Computed values

| formula | symmetry | system | functional | lowest optical phonon at the zone centre (negative if imaginary) [cm⁻¹] |
|---|---|---|---|---|
| Ge2C3 | Imma | - | r²SCAN | -56.73 |
| intermetallic MgMoRh2 | P4/mmm | - | PBEsol | 136.2 |
| Fe2CoSn | F-43m | - | PET-OMat-S (machine-learned potential) | 176.6 |
| intermetallic LaPtSn | P-6m2 | -1.2% isotropic strain within the (11-20) plane | r²SCAN | 77.95 |
| intermetallic Ag4Cd | Immm | keeping the Ag4Zn lattice | r²SCAN | 62.22 |
| Sn5Ge4C3 | Cm | - | r²SCAN | 28.42 |
| cobalt aluminum germanide (Co2AlGe2) | P-3m1 | -1% isotropic strain within the (0001) plane | r²SCAN | 153.2 |
| Li3Tl | Fm-3m | +0.5% biaxial strain in the (111) plane | HISS | 180.8 |
| hafnium molybdenum vanadium carbide (HfMo2VC4) | P4/mmm | - | PBEsol | 108.3 |
| CaInSCl | R3m | - | rVV10 | 60.04 |
| CoCuPd8 | Cmmm | at 9 GPa | EAM (force field) | 93.70 |
| intermetallic WMoSn | I4/mmm | +1% isotropic strain within the (001) plane | CHGNet 0.3.0 (machine-learned potential) | 35.48 |